Task: estimate the transition-state theory on optB88-vdW//r²SCAN+rVV10 result for the reaction WF6 → WF5* + F* (with one of the surface's OH pulled off it and onto the W in the product's settled form, so that the unit has no bond to the surface) on native copper oxide modeled as Cu2O(100) with 5.6 bridging OH nm⁻² (10 Pa gas pressure, 1.43 nm² cell) (remark: r2SCAN+rVV10 missed its lab check on sticking probabilities; a lower path may exist; a product has no bond to the surface, and might desorb; the product can fall back, so it assumes a further step that takes 1 s; with estimated vibrations).
Answer: log10 of the net turnover frequency in s⁻¹ at 150 °C, neglecting competing reactions -5.1, log10 of the net turnover frequency in s⁻¹ at 250 °C, neglecting competing reactions -6.6, log10 of the net turnover frequency in s⁻¹ at 350 °C, neglecting competing reactions -7.7 and log10 of the net turnover frequency in s⁻¹ at 450 °C, neglecting competing reactions -8.5